Ga₄Se₃S [#156] | HSE06@PBE | calculated minimum direct energy gap: 1.670 eV
GeSi₃O₈ [#5] | DFT (LDA) | mh* (harmonic average over directions): 2.350 m₀
Fe₄RhCo₃ [#123], pressurized to 9 GPa | DFT-PBEsol | average volume per atom: 11.1 Å³ per atom
Fe₃Co₂Mn [#164] | DFT-PBE | magnetization M: 2.17 μB/atom
MgAl2HfO6 [P-3m1] | mBJ (remark: doubtful) | mh* (harmonic average over directions): 2.622 m₀
Fe₃AlSi [#221] | DFT (LDA) | largest on-site spin moment: 1.381 μB
MgZrAgTl [#216] | DFT (LDA) | ΔEf: -0.13 eV atom⁻¹
Sc₂Ni₂Sn [#127] | DFT-r2SCAN | density of states within about 0.2 eV of the Fermi energy: 0.645 states/eV per atom